Calculated properties

1. HCl/Cu2O(111) (4.8 molecules nm⁻² adsorbed on the clean surface), 1.24 nm² supercell: r²SCAN+rVV10 (remark: a rebuilt layer, which a real surface needn't reach) valence band maximum of the slab's upper half relative to vacuum -6.00 eV, E_LUMO − E_vac for the upper half of the slab -4.90 eV